Computed values

According to optB88-vdW//r2SCAN+rVV10, the reaction Hf(NMe2)4 → C8H23HfN4* + H* (by C-H scission; Hf(NMe2)4 = tetrakis(dimethylamido)hafnium) at a full inhibitor layer of 3-hexyne (bound by hexyne → C6H9* + ½ H2; 3.2 per nm²) on bare Ru(0001) (1.57 nm² cell) (remark: not checked against measurements) has a ΔE‡ relative to the separated reactants of 0.97 eV, an ETS − EIS, with the adsorbed state as initial state (IS) of 2.04 eV and a change in transition-state energy on inhibition, inhibited minus uninhibited, most favourable site on each surface of 3.70 eV.
According to HSE06-D3(BJ)//r2SCAN+rVV10, the reaction [C6H4N3]* + Hf(NMe2)4 → NMe2* + [C6H4N3]Hf(NMe2)3 (Hf(NMe2)4 = tetrakis(dimethylamido)hafnium) at a full inhibitor layer of benzotriazole (bound by benzotriazole + OH* → C6H4N3* + H2O; 2.1 per nm²), less one molecule per cell, on amorphous SiO2 with 4.1×10¹⁴ OH/cm² (cell footprint 1.45 nm²) (remark: not checked against measurements; an unconfirmed saddle; one patch of a glass that a learned potential made; the reference layer relaxed to a lower form; the slab has a lower form) has a ΔE‡ relative to the separated reactants of -0.63 eV and an ETS − EIS, with the adsorbed state as initial state (IS) of 0.22 eV.
According to r2SCAN+rVV10, the reaction Mo(cht)(CO)3 → C10H7MoO3* + H* (by C-H scission; Mo(cht)(CO)3 = tricarbonyl(cycloheptatriene)molybdenum) at a full inhibitor layer of (dimethylamino)trimethylsilane (bound by SiMe3(NMe2) → SiC5H14N* + ½ H2; 2.0 per nm²), less one molecule per cell, on clean W(110) surface (cell footprint 1.48 nm²) (remark: not checked against measurements; an unconfirmed saddle; other bonds change too) has a ΔE‡ relative to the separated reactants of -5.27 eV, an ETS − EIS, with the adsorbed state as initial state (IS) of 0.63 eV and a change in transition-state energy on inhibition, inhibited minus uninhibited, most favourable site on each surface of 0.85 eV.
According to HSE06-D3(BJ)//r2SCAN+rVV10, the reaction RuO4 → RuO4* (in which the surface's Si-N bond parts) at a full inhibitor layer of 1,2,4-triazole (bound by triazole + NH2* → C2H2N3* + NH3; 3.4 per nm²), less one molecule per cell, on NH2/NH-terminated amorphous Si3N4 (4.3 NH2/nm², 4.3 NH/nm²) (cell footprint 1.16 nm²) (remark: not checked against measurements; from a constrained structure, not a true saddle; its edge-sharing tetrahedra may be unusually reactive; one patch of a glass that a learned potential made; the slab has a lower form) has a ΔE‡ relative to the separated reactants of 2.25 eV, an ETS − EIS, with the adsorbed state as initial state (IS) of 2.87 eV and a change in transition-state energy on inhibition, inhibited minus uninhibited, most favourable site on each surface of 1.69 eV.